According to transition-state theory on ωB97M-V//r2SCAN+rVV10, MoO2Cl2 adsorbed on a full inhibitor layer of (diethylamino)trimethylsilane (bound by SiMe3(NEt2) + H* → SiC3H9* + C4H11N; 2.7 per nm²) on amorphous Al2O3 film surface with an areal OH density of 7.2/nm² (1.11 nm² cell, gas at 10 Pa) (remark: not checked against measurements; one patch of a glass that a learned potential made; the slab has a lower form; with estimated vibrations) has a log10 θ_eq of the intact molecule at 400 °C, neglecting reactions of -9.6.
At the transition-state theory on ωB97M-V//r2SCAN+rVV10 level, tricarbonyl(trimethylenemethane)ruthenium adsorbed on a full inhibitor layer of acetylacetone (enol) (bound by Hacac + OH* → C5H7O2* + H2O; 3.3 per nm²), less one molecule per cell, on amorphous HfO2 with 6.7 OH per nm² (1.19 nm² cell, gas at 10 Pa) (remark: not checked against measurements; one patch of a glass that a learned potential made; with estimated vibrations) shows a log10 θ_eq of the intact molecule at 250 °C, neglecting reactions of -8.9.
At the transition-state theory on r2SCAN+rVV10 level, RuO4 adsorbed on a full inhibitor layer of acetic acid (bound by AcOH → C2H3O2* + ½ H2; 6.7 per nm²) on clean Cu(111) (1.48 nm² cell, gas at 10 Pa) (remark: not checked against measurements; the adsorbed precursor is ionized, so this holds only at about one per cell; with estimated vibrations) shows a log10 θ_eq of the intact molecule at 250 °C, neglecting reactions of -3.5.
At the transition-state theory on optB88-vdW//r2SCAN+rVV10 level, tricarbonyl(trimethylenemethane)ruthenium adsorbed on a full inhibitor layer of 3-hexyne (bound by hexyne + H* → C6H11*; 2.7 per nm²) on amorphous TiO2 film surface with an areal OH density of 4.1/nm² (1.46 nm² cell, gas at 10 Pa) (remark: not checked against measurements; one patch of a glass that a learned potential made; with estimated vibrations) shows a log10 θ_eq of the intact molecule at 250 °C, neglecting reactions of -8.2.
According to transition-state theory on HSE06-D3(BJ)//r2SCAN+rVV10, tetrakis(dimethylamido)hafnium adsorbed on a full inhibitor layer of methanesulfonic acid (bound by MeSO3H + OH* → CH3SO3* + H2O; 3.4 per nm²), less one molecule per cell, on amorphous SiO2 film surface with an areal OH density of 4.1/nm² (1.45 nm² cell, gas at 10 Pa) (remark: not checked against measurements; one patch of a glass that a learned potential made; the slab has a lower form; with estimated vibrations) has a log10 θ_eq of the intact molecule at 250 °C, neglecting reactions of -11.9.
At the transition-state theory on rev-vdW-DF2//r2SCAN+rVV10 level, MoCl5 adsorbed on a full inhibitor layer of pyridine (bound by pyridine → C5H4N* + ½ H2; 4.7 per nm²), less one molecule per cell, on bare W(110) (1.48 nm² cell, gas at 10 Pa) (remark: not checked against measurements; the inhibitors move aside, over an unknown barrier; with estimated vibrations) shows a log10 θ_eq of the intact molecule at 400 °C, neglecting reactions of 0.0.
At the transition-state theory on r2SCAN+rVV10 level, MoO2Cl2 adsorbed on a full inhibitor layer of trimethoxy(propyl)silane (bound by Si(nPr)(OMe)3 → SiC5H13O2* + CH2O* + ½ H2; 2.0 per nm²), less one molecule per cell, on clean Mo(110) (1.54 nm² cell, gas at 10 Pa) (remark: not checked against measurements; with estimated vibrations) shows a log10 θ_eq of the intact molecule at 400 °C, neglecting reactions of 0.0.
According to transition-state theory on rev-vdW-DF2//r2SCAN+rVV10, (dimethylamino)trimethylsilane adsorbed on GaN(0001) with every outermost Ga atom capped, 75% by OH and 25% by H2O (1.05 nm² cell, gas at 10 Pa) (remark: not checked against measurements; the polar slab has an unscreened field; the slab has a lower form) has a log10 θ_eq of the intact molecule at 250 °C, neglecting reactions of -9.0.
At the transition-state theory on rev-vdW-DF2//r2SCAN+rVV10 level, AsH3 adsorbed on 2×1 reconstruction of the Si0.5Ge0.5 (100) surface terminated with one hydrogen per dimerized atom (1.22 nm² cell, gas at 10 Pa) (remark: not checked against measurements; one random arrangement of the alloy) shows a log10 θ_eq of the intact molecule at 250 °C, neglecting reactions of -9.0.
At the transition-state theory on rev-vdW-DF2//r2SCAN+rVV10 level, TiCl4 adsorbed on a full inhibitor layer of acetylacetone (enol) (bound by Hacac + NH2* → C5H7O2* + NH3; 3.4 per nm²), less one molecule per cell, on a-Si3N4 slab terminated by NH2 (4.3 nm⁻²) and NH (4.3 nm⁻²) (1.16 nm² cell, gas at 10 Pa) (remark: not checked against measurements; one patch of a glass that a learned potential made; the slab has a lower form; with estimated vibrations) shows a log10 θ_eq of the intact molecule at 250 °C, neglecting reactions of -5.3.
At the transition-state theory on HSE06-D3(BJ)//r2SCAN+rVV10 level, dicarbonyl(methylcyclopentadienyl)(nitrosyl)molybdenum adsorbed on hydroxylated m-ZrO2(-111) surface (4.5 bridging OH/nm²) (1.33 nm² cell, gas at 10 Pa) (remark: not checked against measurements) shows a log10 θ_eq of the intact molecule at 250 °C, neglecting reactions of -4.1.
At the transition-state theory on HSE06-D3(BJ)//r2SCAN+rVV10 level, MoO2Cl2 adsorbed on a full inhibitor layer of butanethiol (bound by BuSH + OH* → C4H9S* + H2O; 5.2 per nm²) on amorphous InGaZnO4 with 6.9 OH per nm² (1.16 nm² cell, gas at 10 Pa) (remark: not checked against measurements; one patch of a glass that a learned potential made; the slab has a lower form; with estimated vibrations) shows a log10 θ_eq of the intact molecule at 400 °C, neglecting reactions of -9.6.